Within MACE-MPA-0 (machine-learned potential), Mg$_{2}$ZnHgSTe$_{3}$ (space group Pmm2, No. 25) (-0.5% biaxial strain in the (001) plane) is found to have a ΔE vs. the undeformed cell of 0.207 meV/atom and a mean in-plane stress σ$_{∥}$ (positive = tensile) of -0.214 GPa. In3AsSb2 (space group Imm2) was studied in DFT (r2SCAN), where its Debye temperature derived from elastic moduli equals 215.2 K.